HfVW2 in F-43m by PET-OMAD-S (machine-learned potential) → B0 198 GPa